[rev-vdW-DF2] bilayer of α-In2Se3-type Al2Te3 (fourfold side down) in AbBcA CaAbC stacking, sites lettered from the bottom, anions in capitals (remark: not checked against measurements; rough, as the gap is nearly or fully closed): Δφ (electrostatic potential in vacuum, above minus below) = -2068.4 mV, rigid-layer shear mode frequency = 11.3 cm^-1, rigid-layer breathing mode frequency = 21.4 cm^-1